Simulation summary

PBEsol+DMFT predicts that tetragonal vanadium rhenium arsenide VReAs in P4/nmm, no. 129 has a largest long-lived d-shell local moment in the paramagnetic state of 0.124 μB, a maximum short-time (τ = 0) d-shell moment of 1.792 μB and an effective mass enhancement of 1.087.
r²SCAN predicts that tetragonal Rb2CdF2Br2 in I4/mmm, no. 139 (keeping the Rb2CdF2Cl2 lattice) has a softest optical mode frequency at q = 0 (negative if unstable) of 49.89 cm^-1, a ⟨ε∞⟩ of 2.842, a long-wavelength index of refraction (isotropic average) of 1.686 and a birefringence (ne − no) of 0.088.
RS-DDH+SOC predicts that triclinic indium bismuth tantalum oxide InBiTa2O8 in P-1, no. 2 ((001)-plane biaxial strain: -0.8%) has a calculated lowest direct band-gap energy E_dir of 4.698 eV.
r²SCAN+SOC predicts that CsCl-type CoSi in Pm-3m (-2.25% biaxial strain in the (001) plane) has a net magnetization of 0.38 μB per atom.
HSE06 gives tetragonal CaAgIn5 intermetallic in P4/mmm, no. 123 an electronic density of states near the Fermi level (within about 0.2 eV) of 0.401 states/eV per atom.
GGA-PBEsol predicts that trigonal Ga2Al2N3P in P3m1, no. 156 (keeping the In2Al2N3P lattice) has a softest optical mode frequency at q = 0 (negative if unstable) of 79.54 cm^-1.
GGA-PBEsol gives trigonal Ga4AlBAs6 in P3m1, no. 156 a softest optical mode frequency at q = 0 (negative if unstable) of 39.46 cm^-1.
r²SCAN+rVV10 gives monoclinic BiSbSTe2 in C2/m, no. 12 a cell volume per atom of 31.3 Å3/atom.
GGA-PBEsol gives trigonal Zr2S2SeTe in P3m1, no. 156 an electronic density of states near the Fermi level (within about 0.2 eV) of 0.254 states/eV per atom.
r²SCAN predicts that YCrF6 in Fm-3m (on the lattice of YTiF6) has a net magnetization of 0.38 μB per atom.
r²SCAN gives Mn3FeAu2C2 in Pm a net magnetization of 1.29 μB per atom.
PBEsol+SOC predicts that cubic V4Fe3W intermetallic in Im-3m, no. 229 has a net magnetization of 0.23 μB per atom.
r²SCAN predicts that orthorhombic TlIn4I4Br in Immm, no. 71 has a Γ-point frequency of the computational cell's topmost phonon branch of 86.55 cm^-1 and a ΔE_mix vs. Immm TlIn4I5 and Immm TlIn4Br5 of 2.917 meV per atom.
WC gives LaNi2As2 in I4/mmm (+1.5% biaxial strain in the (001) plane, other dimensions held) an electronic density of states near the Fermi level (within about 0.2 eV) of 0.541 states/eV per atom.
GGA-PBEsol predicts that monoclinic Y2La2ON3 in Pm, no. 6 has a heat of formation of -2.00 eV per atom.
PET-OMAD-S (machine-learned potential) predicts that rhombohedral TaZr3Mo3Al intermetallic in R3, no. 146 has a heat of formation of -0.05 eV per atom.
r²SCAN gives orthorhombic calcium germanide CaGe in Cmcm, no. 63 ((001)-plane biaxial strain: +1.5%) (remark: doubtful) a ⟨vF⟩ of 3.887 10⁵ m/s.
WC gives trigonal strontium calcium selenide Sr2CaSe3 in P-3m1, no. 164 an average electron effective mass of 0.39 m_0.
GGA-PBEsol predicts that In5P2As2Sb in I-4m2 has a heat of formation of -0.15 eV per atom.
rVV10 gives trigonal GaGe2SbSe5 in P3m1, no. 156 a cell volume per atom of 25.3 Å3/atom.
HSE12s gives tetragonal francium silver mercury sulfide FrAgHgS2 in I-4m2, no. 119 a calculated electronic band gap of 1.27 eV.
GGA-PBEsol gives tetragonal Al5P4Sb in I-4m2, no. 119 an elastic constant C13 of 59.85 GPa, an elastic constant C33 of 113.3 GPa, an elastic constant C44 of 51.58 GPa, a ν_VRH of 0.278, a theoretical Vickers hardness (Hv, empirical model) of 6.173 GPa and a polycrystalline P-wave velocity of 6.806 km s⁻¹.
BEEF-vdW gives orthorhombic NbWIrCu intermetallic in Pmm2, no. 25 a heat of formation of -0.09 eV per atom.
PBEsol+DMFT gives Hf2TiSe6 in P-3m1 (on the lattice of Hf2TiS6) a calculated electronic band gap of 0.00 eV.
In experiments on AgInSe2 (I-42d), the formation enthalpy is -241.8 kJ/mol, or -0.6265 eV/atom. HSE06 predicts that CuAu-ordered AgInSe2 in P-4m2 has a heat of formation of -0.54 eV per atom.
r²SCAN0 gives Ga3AlSb4 in P3m1 a calculated lowest direct band-gap energy E_dir of 1.605 eV.
HSE06 predicts that orthorhombic SrGa2Al4 intermetallic in Cmmm, no. 65 has an electronic density of states near the Fermi level (within about 0.2 eV) of 0.405 states/eV per atom.
r²SCAN gives monoclinic niobium vanadium nitride Nb2V4N3 in C2, no. 5 a mass per unit volume of 6.967 g/cc, a mean NN distance of 2.007 Å, a lattice parameter a of 5.009 Å, a unit-cell parameter b of 8.740 Å, a cell length c of 4.703 Å and a lattice angle β of the conventional cell of 92.15 °.
r²SCAN predicts that monoclinic Ca2AlGeP in P21/m, no. 11 (remark: doubtful: the gap is so narrow that the bands may be inverted) has an average electron effective mass of 0.28 m_0.
PBEsol+SOC predicts that tetragonal Pt2CdAl intermetallic in P4/mmm, no. 123 (remark: doubtful) has a ⟨vF⟩ of 7.250 10⁵ m/s.
MACE-MPA-0 (machine-learned potential) predicts that tetragonal SrMo2Si2C in P4/mmm, no. 123 has a cell volume per atom of 16.8 Å3/atom.
HSE06 predicts that orthorhombic Zr2Co2Cu intermetallic in Immm, no. 71 has a heat of formation of 0.02 eV per atom.